Simulation summary

ordered Al₀.₂₅Ga₀.₇₅Sb (P3m1, No. 156), at 6 GPa by DFT (PBE) → electron effective mass m* 0.07 mₑ
HSnPO₃, 2D form, +2.25% uniaxial strain in its plane, at right angles to a shortest lattice vector by DFT (PBEsol) (remark: doubtful) → electron effective mass m* 2.34 mₑ
Ga₄Te₂SeS (Pm, No. 6) by DFT-LDA → electron effective mass m* 0.30 mₑ
double perovskite InNaCs₂Cl₆, -0.8% biaxial strain in the (001) plane by optB88-vdW → electron effective mass m* 0.44 mₑ
CaCO₃ (Pnma, No. 62), -0.8% biaxial strain in the (001) plane by r2SCAN+D3(BJ) → electron effective mass m* 1.28 mₑ
GeSi₅C₆ (P3m1, No. 156), on the lattice of SnSi5C6 by r2SCAN+SOC → electron effective mass m* 0.45 mₑ
Al4P3Sb (Amm2) by DFT (PBE) → electron effective mass m* 0.30 mₑ
AlBe₂N₂Cl (P-6m2, No. 187) by r2SCAN meta-GGA → electron effective mass m* 0.56 mₑ
wurtzite AlP (P6₃mc, No. 186), -3.6% biaxial strain in the (11-20) plane, other dimensions held by DFT-LDA → electron effective mass m* 0.31 mₑ
orthorhombic perovskite CaCsI₃ by DFT (PBEsol) → electron effective mass m* 0.71 mₑ
AuBr (P42/ncm) by PBE+D3(BJ) → electron effective mass m* 0.72 mₑ
HfAl₂CaO₆ (P4/mmm, No. 123), at 6 GPa by DFT (PBE) → electron effective mass m* 0.57 mₑ
sinoite (Si₂N₂O), -1.2% biaxial strain in the (010) plane by DFT (PBE) → electron effective mass m* 0.46 mₑ
GeSiS2Se2 (P1), P1 order with 58% unlike pairs by r2SCAN meta-GGA → electron effective mass m* 0.80 mₑ
ScGe₂SbTe₅ (P3m1, No. 156) by DFT-LDA (remark: doubtful: the gap is so narrow that the bands may be inverted) → electron effective mass m* 0.44 mₑ
SnTi₂SiO₈ (Pmmm, No. 47) by GLLB-SC → electron effective mass m* 1.00 mₑ
ordered Sn₀.₂₅Ge₀.₇₅O₂ (C2/m, No. 12) by DFT (PBEsol) → electron effective mass m* 0.21 mₑ
PbSi₅N₈ (F-43m, No. 216) by DFT (PBEsol) → electron effective mass m* 0.22 mₑ
PdPtI4 (Pc) by GLLB-SC (remark: doubtful) → electron effective mass m* 0.53 mₑ
CrO₃ (Ama2, No. 40), -0.8% biaxial strain in the (010) plane by PBE+D3(BJ) (remark: doubtful) → electron effective mass m* 5.71 mₑ
AlInScN₃ (P3m1, No. 156), -0.75% biaxial strain in the (10-10) plane by DFT (PBE) (remark: doubtful) → electron effective mass m* 0.53 mₑ
ordered Ge₁.₅Si₁.₅N₄ (P-6, No. 174), +2% uniaxial strain along [0001] by DFT (PBEsol) → electron effective mass m* 0.36 mₑ
SnZrSr₂O₆ (P4mm, No. 99) by r2SCAN+rVV10 → electron effective mass m* 0.34 mₑ
GaInSc₂O₆ (R3, No. 146), +4.5% shear strain between [0001] and [11-20] by DFT-LDA → electron effective mass m* 0.48 mₑ
Al₂LuLaO₆ (I-42m, No. 121) by DFT (PBE) → electron effective mass m* 0.75 mₑ
CuK₅Sb₂ (R-3m, No. 166) by DFT (PBEsol) → electron effective mass m* 0.19 mₑ
YScGa2O6 (P21/c) by DFT (PBEsol) → electron effective mass m* 0.38 mₑ
ordered Hf₀.₂₅Zr₀.₇₅O₂ (P-4m2, No. 115), -3% biaxial strain in the (001) plane by DFT (PBE) → electron effective mass m* 0.98 mₑ
InGa5P6 (P3m1), +1.8% shear strain between [1-100] and [11-20] by DFT (PBEsol) → electron effective mass m* 0.18 mₑ
YSc4In3N8 (Pm) by DFT (PBEsol) → electron effective mass m* 0.39 mₑ
GaAs (F-43m, No. 216), on the lattice of GaP by DFT (PBEsol) → electron effective mass m* 0.29 mₑ; vs lab value: unstrained GaAs (zincblende, F-43m): electron mass = 0.068 m_e (300 K)
WHfO₅ (C2, No. 5) by mBJ (remark: doubtful) → electron effective mass m* 3.30 mₑ